Computed values

| formula | symmetry | system | functional | remark | result |
|---|---|---|---|---|---|
| hydrogen-covered GaN(0001) | - | reaction GaCl3(g) + H* → GaCl2* + HCl(g) (exchange with a surface group; the molecule's Cl atom bonds to the surface group's H atom, and the rest of the molecule stays on the surface) at a surface Ga atom, 3/4 ML H, 1.05 nm² supercell | transition-state theory on r²SCAN+rVV10 | not checked against measurements; a lower path may exist | log₁₀ of the rate of crossing the barrier from the gas, per free site, in s⁻¹, at p = 1 Torr and T = 700 °C 1.7; log₁₀ of the rate of crossing the barrier from the gas, per free site, in s⁻¹, at p = 1 Torr and T = 900 °C 1.8; log₁₀ of the rate of crossing the barrier from the gas, per free site, in s⁻¹, at p = 1 Torr and T = 1100 °C 1.9; lg(k/s⁻¹), adsorbed state → TS, at 700 °C 5.1; lg(k/s⁻¹), adsorbed state → TS, at 900 °C 6.5; lg(k/s⁻¹), adsorbed state → TS, at 1100 °C 7.5 |
| overlayer of (CH₃)₃CN on the Mo/N-terminated (001) surface of β-Mo₂N | - | A = 1.62 nm² | rev-vdW-DF2 | - | work function for an areal density of 2.5 adsorbates per nm² 3.24 eV; Δq_Bader per adsorbate (mean, negative for electron gain) at 2.5 nm⁻² -0.93 e; work function for an areal density of 3.1 adsorbates per nm² 3.08 eV; Δq_Bader per adsorbate (mean, negative for electron gain) at 3.1 nm⁻² -0.87 e; work function for an areal density of 3.7 adsorbates per nm² 3.08 eV; Δq_Bader per adsorbate (mean, negative for electron gain) at 3.7 nm⁻² -0.78 e |
| low-density amorphous structure of InGaZnO₄ at 5.53 grams per cubic centimetre | - | O atom (bonded to 3 Ga; 3.52 Å from the defect) at interstitial H (charge -1; as a hydroxyl; nearest metals Ga at 2.4 Å, Ga at 2.5 Å, Zn at 2.5 Å, Zn at 2.7 Å and In at 2.9 Å) | LAK on r²SCAN geometries | such values missed their lab check; a learned potential made the glass; metals trap two of the electrons, and in HSE06 such forms are almost never as stable as charge +1; includes a lasting rearrangement of the glass | ¹⁷O quadrupole coupling C_Q (eQV_zz/h) 5.24 MHz |
| gas-phase ligand exchange SiH3N(CH3)2 + Al(C2H5)3 → SiH3CH2CH3 + Al(N(CH3)2)(C2H5)2 | - | - | PW6B95-D3(BJ)//ωB97X-D3(BJ) | not checked against measurements | enthalpy of the singlet transition state relative to the separated reactants at 298 K -6.0 kJ mol⁻¹ |
| amorphous HfO₂ surface with an OH density of 6.7 nm⁻² | - | reaction O-H* + HfCl4 → O-HfCl3* + HCl at a full inhibitor layer of hexanethiol (bound by HexSH + OH* → C6H13S* + H2O; 4.2 per nm²), surface cell area 1.19 nm², p = 10 Pa | transition-state theory on r²SCAN+rVV10 | not checked against measurements; from a constrained structure, not a true saddle; one patch of a glass that a learned potential made; the separated products may be too high; the true top may be higher; with estimated vibrations | log10 of the net rate per site in s⁻¹ at 150 °C, ignoring competing reactions -5.3; log10 of the net rate per site in s⁻¹ at 250 °C, ignoring competing reactions -4.6; log10 of the net rate per site in s⁻¹ at 350 °C, ignoring competing reactions -4.0 |
| gas-phase protolysis Ni(CH2CHCH2)Cp + HCOOH → Ni(CH2CHCH2)(HCOO) + CpH | - | - | PBE0-D3(BJ)//ωB97X-D3(BJ) | the same calculation in ωB97M-V missed its lab check on activation energies; part of the path wasn't followed, so the barrier may be higher | enthalpy of the singlet transition state relative to the separated reactants at 298 K 47.4 kJ mol⁻¹ |
| H_i near the SiO₂/4H-SiC interface on the polar c-plane faces | - | 1.6 Å into the amorphous SiO2 from interface 1, the Si face, (0001), of 4H-SiC against SiO2, bonded to 1 O at charge +1, bonded to 1 Si at charge -1 | HISS | one site in one model; its depth differs with its charge; the same calculation in HSE06 missed its lab check | E_t − E_v (+1/-1), 4H-SiC 2.93 eV |
| intermediate in the aqueous cleavage of the Si-O bond of Si(OH)3-OAs(OH)2 (a cluster model of arsenic-doped oxide) by HF | - | 3 further explicit waters, etchant at 1 mol/L, associative path; at this point: adduct | ωB97M-V/SMD//B3LYP-D4 | - | Wiberg bond order (WBO) of the silicon–oxygen bond to the leaving group 0.66; IAO partial charge of the central Si 1.89 e; IAO atomic charge on the departing O atom -0.95 e; Wiberg bond index (WBI) for the new Si-F bond 0.48 |
| single Au adatom on suspended single-layer 1H-MoS₂ in which one vertical S pair is replaced by O | - | - | HSE06+rVV10 on r²SCAN+rVV10 geometries | not checked against measurements | penetration barrier through the sheet from the landing site 4.95 eV |
| monoclinic La₆Ge₃I₅ | C2/m, No. 12 | relaxed using the r2SCAN functional, b the shortest axis and a the longest | r²SCAN + Boltzmann transport with a constant mean free path | not checked against measurements; without dispersion, so weakly bound layers or chains may lie too far apart | Δρ_⊥/ρ_0 (orbital, averaged over three axes, Bλ = 100 T·nm) 2.9 %; Δρ_⊥/ρ_0 (orbital, averaged over three axes, Bλ = 1000 T·nm) 75 %; orbital Δρ_∥/ρ_0 averaged over three axes at Bℓ = 100 T·nm 0.99 %; orbital Δρ_∥/ρ_0 averaged over three axes at Bℓ = 1000 T·nm 13 % |
| gaseous Hf(CH2tBu)Cl3⁻ | - | doublet, anion of: trichloro(neopentyl)hafnium | ωB97X-D3(BJ) | - | charge on the Hf atom from Hirshfeld population analysis (HPA) 0.38 e; Hirshfeld charge on the neopentyl ligand -0.36 e; q_Hirshfeld per Cl atom -0.34 e; spin population (Hirshfeld) of the hafnium atom 0.82; Hirshfeld spin population on the neopentyl ligand 0.07; Hirshfeld spin population per Cl atom 0.04 |
| gaseous Al(OMe) | - | name: methoxoaluminium | ωB97M-V//ωB97X-D3(BJ) | - | Al 3s character of the orbital vacated on vertical ionization 76 %; Al 3p character of the orbital vacated on vertical ionization 13 %; hole-orbital RMS radius (vertical ionisation) 1.6 Å |
| α-Al2O3 | R-3c | interstitial H next to interstitial O, charge 0, spin 1/2, about C1 symmetry, nucleus: O with 4 Al at 1.84 to 2.00 Å, 2.18 Å from the atom with the most spin | HSE06 | this charge is never the stable one | p-orbital spin population in the atom's PAW sphere 0.037 electrons |
| gaseous Rh(acac)3⁻ | - | doublet, anion of: tris(acetylacetonato)rhodium | ωB97X-D3(BJ) | - | shortest centre–ligand Rh–O bond distance 2.045 Å; largest Rh–O separation between centre and ligand 2.383 Å; smallest O–Rh–O valence angle 87 deg; widest angle at rhodium between two Rh–O bonds 179 deg |
| monoclinic La₂Ni₅B₄ | C2/m, No. 12 | relaxed using the r2SCAN functional, b the shortest axis and a the longest | LAK + Boltzmann transport with a constant mean free path | not checked against measurements | Δρ_⊥/ρ_0 (orbital, averaged over three axes, Bλ = 100 T·nm) 1.3 %; Δρ_⊥/ρ_0 (orbital, averaged over three axes, Bλ = 1000 T·nm) 40 %; orbital Δρ_∥/ρ_0 averaged over three axes at Bℓ = 100 T·nm 0.56 %; orbital Δρ_∥/ρ_0 averaged over three axes at Bℓ = 1000 T·nm 19 % |
| gas-phase dissociative ionization e⁻ + WCpH2 → WH2⁺ (rearranged) + Cp + 2 e⁻ | - | - | r²SCAN-D4//ωB97X-D3(BJ) | not checked against measurements; a ground state's spin is unsure | thermochemical threshold E_th(0 K) 12.44 eV |
| orthorhombic CaCd₂ | Imma, No. 74 | relaxed using the r2SCAN functional, a the shortest axis and c the longest | r²SCAN + SOC + Boltzmann transport with a constant mean free path | not checked against measurements | Δρ_⊥/ρ_0 (orbital, averaged over three axes, Bλ = 100 T·nm) 3.0 %; Δρ_⊥/ρ_0 (orbital, averaged over three axes, Bλ = 1000 T·nm) 66 %; orbital Δρ_∥/ρ_0 averaged over three axes at Bℓ = 100 T·nm 1.4 %; orbital Δρ_∥/ρ_0 averaged over three axes at Bℓ = 1000 T·nm 28 % |
| amorphous In-Zn oxide (In:Zn = 1:3) | - | In atom (bonded to 5 O; 3.32 Å from the defect) at interstitial H (charge +1; as a hydroxyl; nearest metals Zn at 2.5 Å, Zn at 2.5 Å, Zn at 2.6 Å, Zn at 2.6 Å and Zn at 2.6 Å) | LAK on r²SCAN geometries | such values missed their lab check, which had only other elements; a learned potential made the glass; includes a lasting rearrangement of the glass | C_Q(¹¹⁵In) 76 MHz |
| the gas-phase dissociative ionization e⁻ + ZnMe2(NMe3) → ZnMe(NMe3) + CH3⁺ + 2 e⁻ | - | - | PBE0-D3(BJ)//ωB97X-D3(BJ) | not checked against measurements | thermochemical threshold E_th(0 K) 13.05 eV |
| V_O in a-Ga-Zn-O (Ga:Zn = 5:1) | - | number of atoms: 174, sample index: 1 | HISS + transition-state theory with r²SCAN prefactors | a learned potential made the glass; not checked against measurements; corrected for the glass's own relaxation; a lower path may be missing | log₁₀(D / cm² s⁻¹) in charge state +2 at 100 °C -31.0; log₁₀(D / cm² s⁻¹) in charge state +2 at 200 °C -24.8; log₁₀(D / cm² s⁻¹) in charge state +2 at 300 °C -20.8; log₁₀(D / cm² s⁻¹) in charge state +2 at 400 °C -18.0 |
| gaseous GaMe(PH3)⁻ | - | doublet, anion of: methyl(phosphine)gallium | ωB97X-D3(BJ) | a structure keeps a stray imaginary mode; more diffuse functions might bind the anion more; the ion is at best metastable | charge on the Ga atom from Hirshfeld population analysis (HPA) -0.47 e; Hirshfeld charge on the CH₃ ligand -0.41 e; phosphine ligand charge (Hirshfeld) -0.13 e; spin population (Hirshfeld) of the gallium atom 0.64; Hirshfeld spin on the Me ligand 0.07; Hirshfeld spin on the phosphine ligand 0.30 |
| rhombohedral La₂Zn₁₇ | R3̄m, No. 166 | r2SCAN-relaxed structure | r²SCAN + SOC | - | resistivity–mean free path product for transport along a, constant-λ approximation 22.0 ×10⁻¹⁶ Ω m²; ρ₀λ product along c (constant mean free path approximation) 21.1 ×10⁻¹⁶ Ω m²; ρλ product (constant mean free path, from the direction-averaged conductivity) 21.7 ×10⁻¹⁶ Ω m² |
| zinc-blende GaP | F-43m | Ti on Ga's site, charge +1, no free-carrier scattering | HSE06 (partly with r²SCAN force constants) + T-matrix and Boltzmann transport | the same calculation in r2SCAN missed its lab check on dopants that give free carriers; the defect's scattering is probably a little low; from a small supercell, whose images affect the defect strongly | lattice thermal conductivity (LTC) with 1 × 10^17 defects/cm^3 at T = 300 K 114 W m-1 K-1; phononic thermal conductivity at 300 K with 1 × 10¹⁸ defects per cubic centimeter 112 W m-1 K-1; κ_L at 300 K with 1 × 10¹⁹ defects/cm³ 96.2 W m-1 K-1; lattice thermal conductivity κ_L (300 K, 1e20 defects/cm³) 52.2 W m-1 K-1; lattice thermal conductivity κ_L (300 K, 1e21 defects/cm³) 20.4 W m-1 K-1 |
| amorphous Ga2O3 | - | Ga atom (bonded to 6 O; to 5 O without the defect; 3.89 Å from the defect) at an O vacancy holding one H (charge -1; as H on metal; the missing O was bonded to 3 Ga; nearest metals Ga at 1.7 Å, Ga at 1.9 Å, Ga at 2.3 Å, Ga at 3.4 Å and Ga at 3.6 Å) | LAK on r²SCAN geometries | such values missed their lab check; a learned potential made the glass; metals trap two of the electrons, and in HSE06 such forms are almost never as stable as charge +1 | nuclear quadrupole coupling constant C_Q of ⁷¹Ga 6.2 MHz |